Simulation summary

Q: What does PET-OMat-S (machine-learned potential) give for Pt₆Ni₅Si in Cmmm?
A: The volume is 13.3 Å³/atom.

Q: What does RPA@r2SCAN give for SrCaSe₄ in Cmmm (remark: doubtful: it includes the strain energy of another functional's geometry)?
A: The energy relative to the C2/m order is 17.77 meV/atom.